Calculated properties

- MnPd5 [P-62m], (10-11) surface, ending in half a plane of Mn over Pd: r²SCAN surface energy averaged over both terminations 1.81 J/m^2, mean tensile surface stress averaged over in-plane directions 1.5 N/m
- tetragonal PdSi3Sr [I4mm, no. 107], (001) slab, outermost layer a half layer of Sr, subsurface Si and, on the other side, outermost layer a half layer of Sr, subsurface Pd: r²SCAN surface energy averaged over both terminations 1.17 J/m^2, mean tensile surface stress averaged over in-plane directions 0.3 N/m
- hexagonal Au2Ga3Mg3Pd [P-62m, no. 189], (11-20) slab, outermost layer 2 Ga, subsurface PdAu2 and, on the other side, outermost layer Ga, subsurface 2 Mg: r²SCAN surface energy averaged over both terminations 1.10 J/m^2, mean tensile surface stress averaged over in-plane directions 0.5 N/m
- orthorhombic Ta4TiW3 [Pmmm, no. 47], (011) slab, outermost layer a half layer of TiTa, subsurface TaW: r²SCAN surface energy averaged over both terminations 3.10 J/m^2, mean tensile surface stress averaged over in-plane directions 2.4 N/m
- alpha″-Fe8N, (001) slab, outermost layer a half layer of Fe, subsurface 2 Fe and, on the other side, outermost layer a half layer of Fe, subsurface Fe4N: r²SCAN surface energy averaged over both terminations 2.38 J/m^2, mean tensile surface stress averaged over in-plane directions 2.4 N/m
- Pd5In3 [Pbam], (010) surface, ending in Pd over In and, on the other side, ending in PdIn over Pd: r²SCAN surface energy averaged over both terminations 1.28 J/m^2, mean tensile surface stress averaged over in-plane directions 2.4 N/m
- orthorhombic yttrium orthoscandate (YScO3) [Ibca, no. 73], (011) slab, outermost layer O, subsurface YO and, on the other side, outermost layer Y2Sc2O6, subsurface O: r²SCAN surface energy averaged over both terminations 1.32 J/m^2, E − E_VBM of occupied surface states 0.28 eV, surface LUMO depth below the bulk conduction band minimum 0.62 eV, mean tensile surface stress averaged over in-plane directions 0.5 N/m
- cubic AuLiMgSn [F-43m, no. 216], (100) slab, outermost layer a half layer of MgSn, subsurface LiAu: r²SCAN surface energy averaged over both terminations 0.57 J/m^2, mean tensile surface stress averaged over in-plane directions 1.6 N/m
- orthorhombic NiSiTi [Pnma, no. 62], (100) slab, outermost layer a half layer of Ti, subsurface Ti and, on the other side, outermost layer a half layer of Ti, subsurface Ni: r²SCAN surface energy averaged over both terminations 2.80 J/m^2, mean tensile surface stress averaged over in-plane directions 0.2 N/m
- cubic ordered Mg0.75Cd0.25Te [P-43m, no. 215], (110) slab, outermost layer Mg2Te2, subsurface MgCdTe2 and, on the other side, outermost layer MgCdTe2, subsurface Mg2Te2: r2SCAN+rVV10 surface energy averaged over both terminations 0.45 J/m^2, mean tensile surface stress averaged over in-plane directions 0.2 N/m
- EuNbO3 [Imma], (110) surface, ending in Nb over O and, on the other side, ending in O over EuO: r²SCAN surface energy averaged over both terminations 1.36 J/m^2, mean tensile surface stress averaged over in-plane directions 1.1 N/m
- monoclinic Al2GaN3 [Cm, no. 8], (001) slab, outermost layer Al, subsurface N, N, Ga, Al, N and N and, on the other side, outermost layer Ga, subsurface N, N, Al and Al: r²SCAN surface energy averaged over both terminations 3.21 J/m^2, mean tensile surface stress averaged over in-plane directions -0.3 N/m
- Y4PdPt3 [Pm], (001) surface, ending in Y over Pt, Pt, Y and Y and, on the other side, ending in Y over Pd: r²SCAN surface energy averaged over both terminations 1.40 J/m^2, mean tensile surface stress averaged over in-plane directions 1.5 N/m
- orthorhombic CaFe2LaO6 [Pmn21, no. 31], (001) slab, outermost layer 2 O, subsurface O: r²SCAN surface energy averaged over both terminations 1.14 J/m^2, mean tensile surface stress averaged over in-plane directions 1.9 N/m
- hexagonal B3Ru7 [P63mc, no. 186], (0001) slab, outermost layer 4 Ru, subsurface 3 Ru and, on the other side, outermost layer 3 B, subsurface 3 Ru: r²SCAN surface energy averaged over both terminations 2.72 J/m^2, mean tensile surface stress averaged over in-plane directions 0.7 N/m
- Magnéli phase O17V9, (01-1) slab, outermost layer VO2, subsurface O and V and, on the other side, outermost layer O, subsurface VO2: r²SCAN surface energy averaged over both terminations 1.12 J/m^2, mean tensile surface stress averaged over in-plane directions -1.1 N/m
- orthorhombic TaVW [Imma, no. 74], (001) slab, outermost layer Ta, subsurface 2 W and, on the other side, outermost layer 2 V, subsurface Ta: r²SCAN surface energy averaged over both terminations 3.32 J/m^2, mean tensile surface stress averaged over in-plane directions 3.5 N/m
- antiperovskite Mn3NRh [Pm-3m, no. 221], (111) slab, outermost layer Mn3Rh, subsurface N and, on the other side, outermost layer N, subsurface Mn3Rh: r²SCAN surface energy averaged over both terminations 1.91 J/m^2, mean tensile surface stress averaged over in-plane directions 0.8 N/m
- tetragonal Al21Pt8 [I41/a, no. 88], (100) slab, outermost layer Al, subsurface Al and Al and, on the other side, outermost layer Al, subsurface Al and Pt2Al3: r²SCAN surface energy averaged over both terminations 1.41 J/m^2, mean tensile surface stress averaged over in-plane directions 2.2 N/m
- Ba2TaMoO6 [Fm-3m], (100) surface, ending in TaMoO4 over Ba2O2 and, on the other side, ending in Ba2O2 over TaMoO4: r2SCAN+U surface energy averaged over both terminations 1.30 J/m^2, E − E_VBM of occupied surface states 0.32 eV, mean tensile surface stress averaged over in-plane directions 1.9 N/m
- orthorhombic OSiTi3 [Cmcm, no. 63], (010) slab, outermost layer Ti, subsurface 2 O and, on the other side, outermost layer 2 Ti, subsurface Si: r²SCAN surface energy averaged over both terminations 2.35 J/m^2, mean tensile surface stress averaged over in-plane directions 1.9 N/m
- half-Heusler PtSnTi [F-43m, no. 216], (100) slab, outermost layer Pt, subsurface TiSn and, on the other side, outermost layer TiSn, subsurface Pt: r²SCAN surface energy averaged over both terminations 2.09 J/m^2, mean tensile surface stress averaged over in-plane directions 1.7 N/m
- orthorhombic ordered LaAs0.25P0.75 [Cmmm, no. 65], (010) slab, outermost layer La2AsP, subsurface La2P2 and, on the other side, outermost layer La2P2, subsurface La2AsP: r2SCAN+rVV10 surface energy averaged over both terminations 0.80 J/m^2, mean tensile surface stress averaged over in-plane directions 1.1 N/m
- tetragonal ordered Hf0.5Ti0.5CuSi2 [P4mm, no. 99], (001) slab, outermost layer Si, subsurface Hf and, on the other side, outermost layer 2 Cu, subsurface Si and Ti: r²SCAN surface energy averaged over both terminations 2.04 J/m^2, mean tensile surface stress averaged over in-plane directions 1.1 N/m
- Cu6Zn3As4S12 [R3], (10-11) surface, ending in AsS over As and, on the other side, ending in S over Cu and Zn: r²SCAN surface energy averaged over both terminations 0.61 J/m^2, mean tensile surface stress averaged over in-plane directions 0.8 N/m
- rhombohedral PbSnTe2 [R3m, no. 160], (01-18) slab, outermost layer Te, subsurface Sn and, on the other side, outermost layer Pb, subsurface Te: r2SCAN+rVV10 surface energy averaged over both terminations 0.36 J/m^2, mean tensile surface stress averaged over in-plane directions 0.2 N/m
- monoclinic Ca4O9Ru2 [P21/c, no. 14], (10-1) slab, outermost layer CaO0.5 (out of Ca3O), subsurface a half layer of O, 3 O, CaRu2, 3 O, O and Ca3O and, on the other side, outermost layer a half layer of O, subsurface Ca2O0.5 (out of Ca3O), O, 3 O, CaRu2, 3 O and O: r²SCAN surface energy averaged over both terminations 1.12 J/m^2, E − E_VBM of occupied surface states 0.19 eV, surface LUMO depth below the bulk conduction band minimum 0.21 eV, mean tensile surface stress averaged over in-plane directions 0.1 N/m
- C8H2Mn2O6 [R-3], (11-20) surface, ending in Mn over O and, on the other side, ending in MnO over O: r2SCAN+rVV10 surface energy averaged over both terminations 0.31 J/m^2, E − E_VBM of occupied surface states 0.19 eV, surface LUMO depth below the bulk conduction band minimum 0.16 eV, mean tensile surface stress averaged over in-plane directions 0.2 N/m
- rhombohedral AlGaSe6Zn3 [R3, no. 146], (11-23) slab, outermost layer a half layer of Zn, subsurface GaAl and, on the other side, outermost layer a half layer of Zn, subsurface 2 Zn: r²SCAN surface energy averaged over both terminations 0.52 J/m^2, mean tensile surface stress averaged over in-plane directions -0.2 N/m
- tetragonal CuP2Sm [I4/mmm, no. 139], (101) slab, outermost layer P, subsurface P and Cu and, on the other side, outermost layer P, subsurface Cu: r²SCAN surface energy averaged over both terminations 1.25 J/m^2, mean tensile surface stress averaged over in-plane directions 0.8 N/m
- tetragonal As4BeSn2Zn [I-42m, no. 121], (001) slab, outermost layer a half layer of BeZn, subsurface 2 As: r²SCAN surface energy averaged over both terminations 0.84 J/m^2, mean tensile surface stress averaged over in-plane directions 0.3 N/m
- monoclinic AsIn3Te3 [Cm, no. 8], (20-1) slab, outermost layer Te, subsurface In and, on the other side, outermost layer In, subsurface As: r2SCAN+rVV10 surface energy averaged over both terminations 0.50 J/m^2, mean tensile surface stress averaged over in-plane directions 0.1 N/m